Computed values

## amorphous In-Ga-Zn oxide (In:Ga:Zn = 4:1:1), 10 non-hydroxyl O atoms (those within 4 Å of the defect) at interstitial H (charge +1; as a hydroxyl; nearest metals In at 2.6 Å, In at 2.7 Å, In at 2.7 Å, In at 3.0 Å and In at 3.1 Å)
DFT (r2SCAN) results
remark: not checked against measurements; a learned potential made the glass; without the cell's charged background, about 0.2 eV higher per unit of positive charge
mean initial-state O 1s binding-energy shift (relative to the same atoms without the defect): 0.16 eV

## non-crystalline In–Ga–Zn oxide with [In]:[Ga]:[Zn] = 3:2:1, 11 non-hydroxyl O atoms (those within 4 Å of the defect) at interstitial H (charge +1; as a hydroxyl; nearest metals Ga at 2.4 Å, Zn at 2.5 Å, Ga at 2.8 Å, Zn at 2.9 Å and Ga at 3.1 Å)
DFT (r2SCAN) results
remark: not checked against measurements; a learned potential made the glass; without the cell's charged background, about 0.2 eV higher per unit of positive charge
mean initial-state O 1s binding-energy shift (relative to the same atoms without the defect): 0.06 eV

## amorphous In-Zn oxide (In:Zn = 1:1), 16 O atoms (those within 4 Å of the defect) at an O vacancy with one H 2.0 Å away (charge -1; as H on metal; the missing O was bonded to 1 In and 3 Zn; the metals nearest to the vacant site are In at 1.6 Å, Zn at 1.9 Å, Zn at 2.1 Å, Zn at 2.6 Å and Zn at 3.3 Å)
DFT (r2SCAN) results
remark: not checked against measurements; a learned potential made the glass; it may ionize in a larger cell; metals trap two of the electrons, and in HSE06 such forms are almost never as stable as charge +1; without the cell's charged background, about 0.2 eV higher per unit of positive charge
mean initial-state O 1s binding-energy shift (relative to the same atoms without the defect): -0.11 eV

## amorphous In-Zn-O with In:Zn = 1:5, 10 non-hydroxyl O atoms (those within 4 Å of the defect) at interstitial H (charge -1; as a hydroxyl; nearest metals Zn at 2.4 Å, Zn at 2.4 Å, Zn at 2.6 Å, Zn at 2.8 Å and In at 2.9 Å)
DFT (r2SCAN) results
remark: not checked against measurements; a learned potential made the glass; it may ionize in a larger cell; metals trap two of the electrons, and in HSE06 such forms are almost never as stable as charge +1; without the cell's charged background, about 0.2 eV higher per unit of positive charge
mean initial-state O 1s binding-energy shift (relative to the same atoms without the defect): 0.06 eV

## non-crystalline In–Ga–Zn oxide with [In]:[Ga]:[Zn] = 1:4:1, 12 O atoms (those within 4 Å of the defect) at an O vacancy (charge +2; the missing O was bonded to 2 Ga and 1 Zn; nearest metals Zn at 2.0 Å, Ga at 2.4 Å, Ga at 3.0 Å, Zn at 3.5 Å and In at 3.6 Å)
DFT (r2SCAN) results
remark: not checked against measurements; a learned potential made the glass; without the cell's charged background, about 0.2 eV higher per unit of positive charge
mean initial-state O 1s binding-energy shift (relative to the same atoms without the defect): 0.01 eV

## amorphous Ga-Zn-O with Ga:Zn = 1:1, 12 O atoms (those within 4 Å of the defect) at an O vacancy (charge +2; the missing O was bonded to 2 Ga and 1 Zn; nearest metals Zn at 1.8 Å, Ga at 2.0 Å, Ga at 2.4 Å, Ga at 3.0 Å and Zn at 3.2 Å)
DFT (r2SCAN) results
remark: not checked against measurements; a learned potential made the glass; without the cell's charged background, about 0.2 eV higher per unit of positive charge
mean initial-state O 1s binding-energy shift (relative to the same atoms without the defect): 0.27 eV

## non-crystalline In$_{2}$O$_{3}$, 17 non-hydroxyl O atoms (those within 4 Å of the defect) at an O vacancy holding two H (charge +2; as one H on metal and a hydroxyl; the missing O was bonded to 3 In; nearest metals In at 2.2 Å, In at 2.3 Å, In at 2.4 Å, In at 3.2 Å and In at 3.2 Å)
DFT (r2SCAN) results
remark: not checked against measurements; a learned potential made the glass; without the cell's charged background, about 0.2 eV higher per unit of positive charge
mean initial-state O 1s binding-energy shift (relative to the same atoms without the defect): 0.21 eV

## amorphous Ga-Zn-O with Ga:Zn = 5:1, 10 O atoms (those within 4 Å of the defect) at interstitial H (charge -1; as H on metal; nearest metals Ga at 1.6 Å, Zn at 2.2 Å, Zn at 2.8 Å, Ga at 2.9 Å and Ga at 3.0 Å)
DFT (r2SCAN) results
remark: not checked against measurements; a learned potential made the glass; usually not the lowest form at this charge; without the cell's charged background, about 0.2 eV higher per unit of positive charge
mean initial-state O 1s binding-energy shift (relative to the same atoms without the defect): 0.03 eV